W2MoCrN4 (P3m1), neutral Mo vacancy, 32-atom cell
functional: LAK
mean density of states in a window of roughly ±0.4 eV centred on E_F: 0.302 states/eV per atom
spin polarisation near the Fermi level: -4.18 %
net μ_spin per cell: 12.22 μ_B
largest atomic spin magnetic moment: 2.841 μ_B

Pd3AuSn2 (P-3m1)
functional: DFT (PBEsol)
mean density of states in a window of roughly ±0.4 eV centred on E_F: 0.367 states/eV per atom

A15 Mo3Pt (Pm-3n), neutral Mo vacancy, 32-atom cell
functional: SCAN
mean density of states in a window of roughly ±0.4 eV centred on E_F: 0.935 states/eV per atom

HfTaC2 (R-3m), Sc substituting for Ta, 14.3% Sc
functional: DFT (PBEsol)
mean density of states in a window of roughly ±0.4 eV centred on E_F: 0.235 states/eV per atom

MnB2 (P6/mmm)
functional: DFT (PBEsol)
remark: not the ground state
mean density of states in a window of roughly ±0.4 eV centred on E_F: 0.369 states/eV per atom
spin polarisation near the Fermi level: 2.08 %
largest atomic spin magnetic moment: 1.899 μ_B
observed: ordered moment = 2.6 μB (for Mn, 77 K)

LiRhB2 (P-6m2), P substituting for B, 1 in 12
functional: rSCAN
remark: doubtful: the average over energy may be far from the value at the Fermi level itself, and can even change the other way
mean density of states in a window of roughly ±0.4 eV centred on E_F: 0.342 states/eV per atom

Y2PCl3 (P4/mmm), neutral Cl-site vacancy (4-fold site), 24-atom cell
functional: DFT (PBEsol)
remark: doubtful
mean density of states in a window of roughly ±0.4 eV centred on E_F: 0.381 states/eV per atom

dhcp Al (P63/mmc)
functional: r²SCAN+rVV10
remark: doubtful
mean density of states in a window of roughly ±0.4 eV centred on E_F: 0.413 states/eV per atom